Simulation summary

formula & space group & method & misfit strain for the best simple symmetry-preserving match to SrTiO$_{3}$(111) [%] \\
\hline
ordered In$_{0.5}$Al$_{0.5}$O & R$\bar{3}$m, No. 166 & r²SCAN & 4.6 \\